Simulation summary

We ran DFT (r2SCAN) on BaSm2O4 (Pnma) (temp. 300 K) and found that its a-axis κph within one 100 nm crystallite is 2.0 W/mK, its grain-interior phonon thermal conductivity parallel to b at 100 nm grain size is 4.8 W/mK and its phonon thermal conductivity in the c direction inside one 100 nm grain is 1.8 W/mK. When Er2O2Se (P-3m1) (temp. 600 K) is calculated with DFT (r2SCAN), the a-axis κph within one 100 nm crystallite is 6.2 W/mK, the grain-interior phonon thermal conductivity parallel to b at 100 nm grain size is 6.2 W/mK and the phonon thermal conductivity in the c direction inside one 100 nm grain is 3.6 W/mK. We ran r2SCAN+U on KV(SO4)2 (R-3) (temp. 300 K) and found that its a-axis κph within one 100 nm crystallite is 2.8 W/mK, its grain-interior phonon thermal conductivity parallel to b at 100 nm grain size is 2.8 W/mK and its phonon thermal conductivity in the c direction inside one 100 nm grain is 0.80 W/mK. When trigonal Se (P3121) (temp. 600 K) is calculated with r2SCAN+rVV10, the a-axis κph within one 100 nm crystallite is 0.45 W/mK, the grain-interior phonon thermal conductivity parallel to b at 100 nm grain size is 0.45 W/mK and the phonon thermal conductivity in the c direction inside one 100 nm grain is 2.0 W/mK. When PrCuS2 (P21/c) (temp. 300 K) is calculated with DFT (r2SCAN), the a-axis κph within one 100 nm crystallite is 0.83 W/mK, the grain-interior phonon thermal conductivity parallel to b at 100 nm grain size is 1.0 W/mK and the phonon thermal conductivity in the c direction inside one 100 nm grain is 0.93 W/mK. When AlIrF6 (R-3) (temp. 300 K) is calculated with DFT (r2SCAN), the a-axis κph within one 100 nm crystallite is 10 W/mK, the grain-interior phonon thermal conductivity parallel to b at 100 nm grain size is 10 W/mK and the phonon thermal conductivity in the c direction inside one 100 nm grain is 13 W/mK. When Pr4Si3S12 (R3c) (temp. 300 K) is calculated with DFT (r2SCAN), the a-axis κph within one 100 nm crystallite is 0.40 W/mK, the grain-interior phonon thermal conductivity parallel to b at 100 nm grain size is 0.40 W/mK and the phonon thermal conductivity in the c direction inside one 100 nm grain is 0.75 W/mK. When Sr2GaGeN (P21/m) (at 600 K) is calculated with DFT (r2SCAN), the a-axis κph within one 100 nm crystallite is 1.3 W/mK, the grain-interior phonon thermal conductivity parallel to b at 100 nm grain size is 2.2 W/mK and the phonon thermal conductivity in the c direction inside one 100 nm grain is 0.95 W/mK. We ran DFT (r2SCAN) on Ag2AuAlF6 (C2/m) (at 300 K) and found that its a-axis κph within one 100 nm crystallite is 2.1 W/mK, its grain-interior phonon thermal conductivity parallel to b at 100 nm grain size is 0.73 W/mK and its phonon thermal conductivity in the c direction inside one 100 nm grain is 1.1 W/mK. When Bi2MgPdO6 (P21/c) (temp. 300 K) is calculated with DFT (r2SCAN), the a-axis κph within one 100 nm crystallite is 2.9 W/mK, the grain-interior phonon thermal conductivity parallel to b at 100 nm grain size is 2.1 W/mK and the phonon thermal conductivity in the c direction inside one 100 nm grain is 2.4 W/mK. When NdVO4 (I41/amd) (at 300 K) is calculated with DFT (r2SCAN), the a-axis κph within one 100 nm crystallite is 5.5 W/mK, the grain-interior phonon thermal conductivity parallel to b at 100 nm grain size is 5.5 W/mK and the phonon thermal conductivity in the c direction inside one 100 nm grain is 7.1 W/mK. When GaAlS3 (Cmc21) (temp. 300 K) is calculated with r2SCAN+rVV10, the a-axis κph within one 100 nm crystallite is 8.0 W/mK, the grain-interior phonon thermal conductivity parallel to b at 100 nm grain size is 0.64 W/mK and the phonon thermal conductivity in the c direction inside one 100 nm grain is 6.6 W/mK. We ran DFT (r2SCAN) on Ba3Te2O9 (P63/mmc) (temp. 600 K) and found that its a-axis κph within one 100 nm crystallite is 1.1 W/mK, its grain-interior phonon thermal conductivity parallel to b at 100 nm grain size is 1.1 W/mK and its phonon thermal conductivity in the c direction inside one 100 nm grain is 1.2 W/mK. We ran r2SCAN+rVV10 on AlTe (C2/m) (temp. 600 K) and found that its a-axis κph within one 100 nm crystallite is 0.64 W/mK, its grain-interior phonon thermal conductivity parallel to b at 100 nm grain size is 4.0 W/mK and its phonon thermal conductivity in the c direction inside one 100 nm grain is 0.84 W/mK. When Ba5CaTe6 (C2/m) (temp. 600 K) is calculated with r2SCAN+rVV10, the a-axis κph within one 100 nm crystallite is 1.4 W/mK, the grain-interior phonon thermal conductivity parallel to b at 100 nm grain size is 1.3 W/mK and the phonon thermal conductivity in the c direction inside one 100 nm grain is 1.4 W/mK. When Cu2InAlS4 (I-4) (temp. 300 K) is calculated with DFT (r2SCAN), the a-axis κph within one 100 nm crystallite is 2.6 W/mK, the grain-interior phonon thermal conductivity parallel to b at 100 nm grain size is 2.6 W/mK and the phonon thermal conductivity in the c direction inside one 100 nm grain is 2.4 W/mK. We ran r2SCAN+U on pseudobrookite Fe2TiO5 (temp. 600 K) and found that its a-axis κph within one 100 nm crystallite is 3.6 W/mK, its grain-interior phonon thermal conductivity parallel to b at 100 nm grain size is 3.0 W/mK and its phonon thermal conductivity in the c direction inside one 100 nm grain is 3.9 W/mK. When mcconnellite (CuCrO2) (temp. 300 K) is calculated with r2SCAN+U, the a-axis κph within one 100 nm crystallite is 27 W/mK, the grain-interior phonon thermal conductivity parallel to b at 100 nm grain size is 27 W/mK and the phonon thermal conductivity in the c direction inside one 100 nm grain is 34 W/mK. When CN (Pnnm) (at 600 K) is calculated with DFT (r2SCAN), the a-axis κph within one 100 nm crystallite is 68 W/mK, the grain-interior phonon thermal conductivity parallel to b at 100 nm grain size is 54 W/mK and the phonon thermal conductivity in the c direction inside one 100 nm grain is 160 W/mK. When Cu2FeInSe4 (I-42m) (temp. 300 K) is calculated with DFT (r2SCAN), the a-axis κph within one 100 nm crystallite is 3.0 W/mK, the grain-interior phonon thermal conductivity parallel to b at 100 nm grain size is 3.0 W/mK and the phonon thermal conductivity in the c direction inside one 100 nm grain is 2.5 W/mK. We ran DFT (r2SCAN) on Mg2Si5N8 (Cc) (temp. 600 K) and found that its a-axis κph within one 100 nm crystallite is 3.7 W/mK, its grain-interior phonon thermal conductivity parallel to b at 100 nm grain size is 3.2 W/mK and its phonon thermal conductivity in the c direction inside one 100 nm grain is 4.1 W/mK. When BaIn2Se2S2 (Cccm) (temp. 300 K) is calculated with r2SCAN+rVV10, the a-axis κph within one 100 nm crystallite is 2.3 W/mK, the grain-interior phonon thermal conductivity parallel to b at 100 nm grain size is 1.4 W/mK and the phonon thermal conductivity in the c direction inside one 100 nm grain is 1.3 W/mK. When Ba3PdSn2O9 (P-3m1) (temp. 300 K) is calculated with DFT (r2SCAN), the a-axis κph within one 100 nm crystallite is 2.6 W/mK, the grain-interior phonon thermal conductivity parallel to b at 100 nm grain size is 2.6 W/mK and the phonon thermal conductivity in the c direction inside one 100 nm grain is 2.0 W/mK. When YbOCl (R-3m) (temp. 300 K) is calculated with r2SCAN+rVV10, the a-axis κph within one 100 nm crystallite is 12 W/mK, the grain-interior phonon thermal conductivity parallel to b at 100 nm grain size is 12 W/mK and the phonon thermal conductivity in the c direction inside one 100 nm grain is 0.54 W/mK.